Simulation summary

1. BaGa₂Sb₂O₇ in R32, Sb-121 Moessbauer spectrometry: DFT-r2SCAN isomer shift against InSb (Sb) -1.74 mm/s, quadrupole coupling (Sb) 14.95 mm/s, field gradient Vzz (Sb) -34.1 ×10²¹ V/m², field gradient's asymmetry (Sb) 0.00